Computed values

N5NbZr4 (C2/m), O_N (next to 6 Zr), 6.67% O doping | DFT (PBE) (remark: doubtful: the cells may differ in a second way, such as a distortion that only some of them made, so their differences needn't come from the stated change) | density of states N(E) averaged over approximately EF ± 0.4 eV: 0.343 states/eV per atom
CuInO2 (P3m1), (11-20) facet, 3.5 Å thick | r2SCAN meta-GGA | surface formation energy: 0.60 J/m^2
GeSe4Sn (P2_1/c) | MACE-MPA-0 (machine-learned potential) | atomic volume: 27.4 Å³/atom
YbMg2Sb2 (P-3m1), (0001) surface, 22.2 Å film | DFT (PBEsol) | surface formation energy: 0.59 J/m^2